Calculated properties

* monoclinic NbMoS3Se (Cm, #8), bismuth substitutional on selenium (next to 3 Mo), 1 in 6: OFR2 (remark: doubtful: it includes the strain energy of another functional's geometry) energy of substitution 1.92 eV
* tetragonal SrTiO3, iridium substitutional on titanium, 1 in 8: TM (remark: doubtful: it includes the strain energy of another functional's geometry) energy of substitution 7.85 eV
* L12 Ni3Sn (Pm-3m), Ca substituting for Sn, 1 in 8: PET-OMAD-S (machine-learned potential) energy of substitution 1.63 eV
* Bi2CuO4 (I4/mmm), In substituting for Cu, 1 in 5: r²SCAN energy of substitution -1.08 eV
* La2RhSe (R-3m), S substituting for Se, 1 in 7: PET-MAD-S 1.6 (machine-learned potential) energy of substitution -0.29 eV
* orthorhombic TiNbWCo9 (Amm2, #38), aluminum substitutional on cobalt (next to 8 Co, 2 Nb and 2 W), 1 in 18: MS1 (remark: doubtful: it includes the strain energy of another functional's geometry) energy of substitution -0.23 eV
* triclinic Cd5HgS4Te2 (P1, #1), chlorine substitutional on sulfur (site 3 of 4), 1 in 16: GGA-PBEsol energy of substitution 0.12 eV
* hexagonal Ti2GaN (P63/mmc, #194), indium substitutional on titanium, 1 in 16: GGA-PBEsol energy of substitution 3.98 eV
* triclinic Sn4Si4C3Ge5 (P1, #1), antimony substitutional on silicon (site 1 of 4), 1 in 8: r2SCAN+SOC (remark: doubtful: it includes the strain energy of another functional's geometry) energy of substitution 0.27 eV
* orthorhombic YCu4Ga (Cmmm, #65), zinc substitutional on gallium, 1 in 6: r2SCAN+D3(BJ)-ATM energy of substitution 0.50 eV
* orthorhombic MgScPt4Si2 (Amm2, #38), palladium substitutional on platinum (site 2 of 2), 1 in 12: r2SCAN+SOC (remark: doubtful: it includes the strain energy of another functional's geometry) energy of substitution 0.27 eV
* Cu2ZnSnSe4 (I-42m), Te substituting for Cu, 1 in 8: GGA-PBEsol energy of substitution 1.89 eV